Computed values

r2SCAN+rVV10 gives a Zn atom (bonded to 2 Cl) of gaseous zinc dichloride (ZnCl2) (isolated molecule) a length of the Zn–Cl bond of 2.05 angstrom.